HSE06 hybrid DFT gives BaAg2Hg2O4 (P4/nbm) a calculated band gap of 1.06 eV.
HSE06 hybrid DFT gives BPO4 (Cc) a calculated band gap of 9.11 eV.